Calculated properties

compound & symmetry & method & remark & result \\
\hline
PbCdSn$_2$S$_4$ & C2/m & PBEsol & doubtful: the gap is so narrow that the bands may be inverted & CBM effective mass 0.25 m0 \\
InGa2N3 & Cm & PET-MAD-S 1.6+D3(BJ) (machine-learned potential) & - & V/N 12.6 Å3/atom \\
Ga$_3$PAs$_2$ & Cc & PBEsol & - & calculated density 4.961 g cm⁻³; ⟨d$_{NN}$⟩ 2.388 Å; cell length a 6.838 Å; unit-cell edge length b 11.85 Å; unit cell dimension c 6.836 Å; β (conventional cell) 109.4 ° \\
AsInS$_2$Te & Imm2 & PET-OMat-S (machine-learned potential) & - & lowest ω$_{opt}$(Γ) (< 0 if imaginary) -147.5 cm-1 \\